Formula	Space group	System	Method	Result
tetragonal NiPdZn2As2	P-4m2, no. 115	-	PBEsol+DMFT	largest lasting moment of a d shell in the paramagnet 0.049 μB; largest instantaneous moment of a d shell 0.950 μB; mass enhancement of the quasiparticles 1.103
orthorhombic Fe3Ga	Immm, no. 71	-1% uniaxial strain along [010]	PBEsol+DMFT	largest lasting moment of a d shell in the paramagnet 1.753 μB; largest instantaneous moment of a d shell 2.328 μB